DFT results

BaLaPd$_2$Zn$_2$ in P$\bar{3}$m1
functional: r2SCAN meta-GGA
electrons per atom (filled shells, Ba 5p): 6.0
band centre from the Fermi level (filled shells, Ba 5p): -13.98 eV
electrons per atom (filled shells, La 5d): 2.4
band centre from the Fermi level (filled shells, La 5d): -2.43 eV
electrons per atom (filled shells, La 4f): 0.2
band centre from the Fermi level (filled shells, La 4f): -2.01 eV

Ca4IrZn3 in Pmm2
functional: r2SCAN meta-GGA
mean Bader charge (Ca): 1.31 e
mean Bader charge (Ir): -2.06 e
mean Bader charge (Zn): -1.07 e

YHf3 in P63/mmc
functional: r2SCAN meta-GGA
reflectance (450 nm): 55 %
reflectance (550 nm): 55 %
reflectance (633 nm): 55 %
reflectance (650 nm): 54 %

CaScAgSn in F-43m
functional: HSE06 hybrid DFT
calculated band gap: 0.0 eV

B$_3$Ca$_4$NaO$_9$ in Ama2
functional: r2SCAN meta-GGA
mean Bader basin volume (Na): 9.2 Å³
mean Bader basin volume (Ca): 11.2 Å³
mean Bader basin volume (B): 1.6 Å³
mean Bader basin volume (O): 14.9 Å³

C$_{12}$H$_8$MnN$_6$O$_5$ in P$\bar{1}$
functional: r2SCAN+rVV10
gap slope with pressure: -122 meV/GPa
calculated gap slope with log volume: 3.06 eV
calculated least direct gap slope with log volume: 2.93 eV
log moment slope with log volume: -0.01
hydrostatic bulk modulus: 25.2 GPa

MgO$_4$S in I4$_1$/amd
functional: r2SCAN meta-GGA
electron mass (in the ab plane): 0.52 m_e
electron mass (along c): 0.43 m_e

AgCs$_5$O$_2$Se in P4/mmm
functional: r2SCAN+rVV10 shifted to the HSE06 gap
calculated onset above band gap: 0.63 eV
onset of direct absorption at 10 per μm: 3.46 eV
direct absorption at 589 nm: 0.00 per μm
efficiency of an ideal solar cell 0.5 μm thick by direct absorption: 4.1 %

CrO$_6$ScTa in P4$_2$nm
functional: r2SCAN+U
electron density of states mass: 6.9 m_e
effective density of conduction states at 300 K: 4.6e+20 per cm³
distance to the next conduction band of its spin: 0.00 eV
distance to the conduction bottom of the other spin: 1.76 eV
hole mass: 2.1 m_e
hole density of states mass: 1.7 m_e

AsMo$_5$V$_6$ in Immm
functional: r2SCAN meta-GGA
volume: 14 Å³ per atom

Y4CNSe2 in P2/m
functional: r2SCAN meta-GGA
bulk modulus: 110 GPa

ScW2Al4 in I4/mmm
functional: r2SCAN meta-GGA
calculated band gap with spin-orbit coupling: 0.00 eV